DFT results

With DFT-r2SCAN, we obtain for IrB (space group P$\bar{6}$m2) a ρλ product along the least favorable axis of 20.0 ×10⁻¹⁶ Ω m². Calculations on Pd3S (space group I-4) with DFT-r2SCAN yield a Bader partial charge averaged over Pd sites of 0.12 e and a Bader partial charge averaged over S sites of -0.35 e.